{"formula": "a rearranged form of bare monoclinic HfO2(001), after replacing 5.7 O per nm² by 2 F each", "case": "1.05 nm² cell", "xc": "r2SCAN+rVV10", "number of severed backbonds in the slab cell": 0.0}